Simulation summary

PW91 gives a sheet of HfSnS4 (space group C2/m) (3 layers) an ionization potential (IP) of 6.6 eV.
r²SCAN+D3(BJ) predicts that a free-standing 2D crystal of monoclinic GeAs (1 layer) has an ionization potential (IP) of 5.5 eV.
PBEsol predicts that the (11-20) surface of Cd2AsBr (space group P3m1) (6.7 Å film) has an ionization potential (IP) of 5.3 eV.
PBEsol gives the (100) facet of Cd3S2Se (space group Imm2) (8.4 Å film) an ionization potential (IP) of 5.9 eV.
LDA predicts that a free-standing 2D crystal of Pt3SeS5 (space group R3) (1 layer) (remark: doubtful) has an ionization potential (IP) of 6.5 eV.
As measured, BaSe (cubic, Fm-3m) has an ionisation energy of 4.7 eV (298 K, photoelectric threshold). r²SCAN predicts that the (110) surface of rock-salt BaSe (space group Fm-3m) (14.1 Å film) has an ionization potential (IP) of 4.1 eV.
PBE gives the (100) facet of α-MgH2 (11.3 Å film) an ionization potential (IP) of 6.1 eV.
LDA gives a neutral missing Se atom in a sheet of GaSe (32-atom cell) an ionization potential (IP) of 5.5 eV.